Formula & Symmetry & Theory & Result \\
\hline
tetragonal LaY$_4$Al$_5$ & P4/mmm & r²SCAN & nearest-neighbour bond length d(Y–Al) 3.10 angstrom; nearest-neighbour bond length d(La–Al) 3.30 angstrom \\
orthorhombic BaHo$_2$Te$_4$ & Pnma & r2SCAN+rVV10 & nearest-neighbour bond length d(Ho–Te) 3.02 angstrom; nearest-neighbour bond length d(Ba–Te) 3.52 angstrom \\
tetragonal Cs$_2$IF & P4/nmm & r2SCAN+rVV10 & nearest-neighbour bond length d(Cs–F) 2.72 angstrom; nearest-neighbour bond length d(Cs–I) 3.92 angstrom \\
tetragonal Rh$_2$CuZn & P4/mmm & r²SCAN & nearest-neighbour bond length d(Rh–Cu) 2.57 angstrom; nearest-neighbour bond length d(Rh–Zn) 2.57 angstrom \\
MgFeV(P2O7)2 & P1 & r2SCAN+U & nearest-neighbour bond length d(P–O) 1.50 angstrom; nearest-neighbour bond length d(Fe–O) 1.91 angstrom; nearest-neighbour bond length d(V–O) 1.91 angstrom; nearest-neighbour bond length d(Mg–O) 2.01 angstrom \\
monoclinic MnInF$_5$ & C2/c & r2SCAN+U & nearest-neighbour bond length d(Mn–F) 2.02 angstrom; nearest-neighbour bond length d(In–F) 2.04 angstrom \\
tetragonal Hf$_2$VGe$_2$ & P4/mbm & r²SCAN & d$_{NN}$(Ge–Ge) 2.55 angstrom; nearest-neighbour bond length d(V–Ge) 2.63 angstrom; nearest-neighbour bond length d(Hf–Ge) 2.66 angstrom \\
hexagonal CaPt$_4$Ga$_6$ & P$\bar{6}$m2 & r²SCAN & nearest-neighbour bond length d(Pt–Ga) 2.54 angstrom; nearest-neighbour bond length d(Ca–Ga) 3.17 angstrom \\
orthorhombic CaNi$_4$Ir & Cmmm & r²SCAN & d$_{NN}$(Ni–Ni) 2.43 angstrom; nearest-neighbour bond length d(Ni–Ir) 2.48 angstrom; nearest-neighbour bond length d(Ca–Ni) 2.87 angstrom \\
LaYAu3 & Cmcm & r²SCAN & d$_{NN}$(Au–Au) 2.75 angstrom; nearest-neighbour bond length d(Y–Au) 2.99 angstrom; nearest-neighbour bond length d(La–Au) 3.22 angstrom \\
cubic Ca$_6$Sn$_2$O & Fm$\bar{3}$m & r²SCAN & nearest-neighbour bond length d(Ca–O) 2.40 angstrom; nearest-neighbour bond length d(Ca–Sn) 3.48 angstrom \\
tetragonal Ca$_3$Au$_2$ & P4/mbm & r²SCAN & d$_{NN}$(Au–Au) 3.01 angstrom; nearest-neighbour bond length d(Ca–Au) 3.10 angstrom \\
cubic Fr$_2$NaVCl$_6$ & Fm$\bar{3}$m & r2SCAN+U+rVV10 & nearest-neighbour bond length d(V–Cl) 2.40 angstrom; nearest-neighbour bond length d(Na–Cl) 2.77 angstrom; nearest-neighbour bond length d(Fr–Cl) 3.66 angstrom \\
Fr2LiEuBr6 & Fm-3m & r2SCAN+rVV10 & nearest-neighbour bond length d(Li–Br) 2.71 angstrom; nearest-neighbour bond length d(Eu–Br) 2.84 angstrom; nearest-neighbour bond length d(Fr–Br) 3.93 angstrom \\
Nd2Hf2O5S2 & I4/mmm & r²SCAN & nearest-neighbour bond length d(Hf–O) 1.94 angstrom; nearest-neighbour bond length d(Nd–O) 2.56 angstrom; nearest-neighbour bond length d(Nd–S) 2.94 angstrom \\
tetragonal Li$_3$La$_2$AlSn$_4$ & P$\bar{4}$m2 & r²SCAN & nearest-neighbour bond length d(Li–Sn) 2.59 angstrom; nearest-neighbour bond length d(Al–Sn) 2.79 angstrom; nearest-neighbour bond length d(Li–La) 3.43 angstrom \\